bare Ru(0001) versus hydroxylated monoclinic ZrO2(-111), with 4.5 bridging OH per nm², initial uptake of bis(ethylcyclopentadienyl)ruthenium after the inhibitor butanal (100 Pa; a layer with a one-molecule gap in each cell wherever it stays), precursor at 10 Pa
functional: transition-state theory on r2SCAN+rVV10 (no better than guessing on published processes)
remark: this method missed its lab check on sticking probabilities; first steps on ideal surfaces, not a film's selectivity; this approach missed its lab check on selectivity; uptake on Ru(0001) may be too high; uptake on ZrO2 is rough
log10 of the uptake rate on Ru(0001) over that on ZrO2 (150 °C): 22.4
log10 of the uptake rate on Ru(0001) over that on ZrO2 (250 °C): 13.8
log10 of the uptake rate on Ru(0001) over that on ZrO2 (350 °C): 12.5